Simulation summary

Compound; Theory; Remark; Result
junction between In0.5625Al0.125Ga0.3125As and InP, coherently strained to (001)-oriented InP; HSE06+SOC; -; "electron barrier from the first layer into the second 0.234 eV; hole barrier from the first layer into the second 0.380 eV; calculated first layer's gap 0.771 eV; calculated second layer's gap 1.38 eV"
junction between In0.25Ga0.75As0.75Sb0.25 and Al0.5Ga0.5As0.3125Sb0.6875, coherently strained to (001)-oriented InP; HSE06+SOC; -; "electron barrier from the first layer into the second 0.811 eV; hole barrier from the first layer into the second -0.0852 eV; calculated first layer's gap 0.534 eV; calculated second layer's gap 1.26 eV"
junction between Si1−xGex (x = 0.875) and Si1−xGex (x = 0.96875), coherently strained to (001)-oriented Si0.375Ge0.625; HSE06+SOC; -; "electron barrier from the first layer into the second -0.00870 eV; hole barrier from the first layer into the second -0.0968 eV; calculated first layer's gap 0.834 eV; calculated second layer's gap 0.729 eV"
junction between In0.9375Al0.0625As0.3125P0.6875 and ZnSe1−xTex (x = 0.75), coherently strained to (110)-oriented InP; HSE06+SOC; this method failed a lab check: barrier for electrons; electron barrier from the first layer into the second 0.879 eV